DFT results

In the lab, Y (P63/mmc) shows a work function of 3.07 eV (thermionic). Calculations on a (10-10)-oriented hcp Y surface in No. 194 (18.7 Å film) with LDA yield a work function Φ of 3.41 eV. With PW91, we obtain for zinc substituting for aluminum (site 1 of 3) in Al$_{3}$Ga$_{2}$InN$_{6}$ in No. 156 (1 in 9) (remark: doubtful) a net spin magnetization integrated over the cell of 0.177 μ_B and a largest atomic spin magnetic moment of 0.043 μ_B. Calculations on zinc substituting for aluminum in AlC$_{2}$InTi$_{6}$ in No. 123 (1 in 4) with GGA-PBE (remark: doubtful: it includes the strain energy of another functional's geometry) yield a substitution energy E$_{sub}$ of 0.29 eV. With GGA-PBE, we obtain for neutral interstitial carbon in Mo$_{6}$Ti in No. 2 (28-atom cell) a density of states within about 0.4 eV of the Fermi energy of 0.619 states/eV per atom. Calculations on a neutral missing nickel atom in GeNiPd in No. 129 (24-atom cell) with LDA yield a density of states within about 0.4 eV of the Fermi energy of 0.240 states/eV per atom. Calculations on Al with GGA-PBEsol yield a density of states within about 0.4 eV of the Fermi energy of 0.418 states/eV per atom. With GGA-PBEsol, we obtain for sodium substituting for hafnium in CHfMoN in No. 156 (1 in 9) a density of states within about 0.4 eV of the Fermi energy of 0.329 states/eV per atom. With GGA-PBE, we obtain for a (001)-oriented Co$_{2}$Cu surface in No. 10 (12.1 Å film) a work function Φ of 4.89 eV.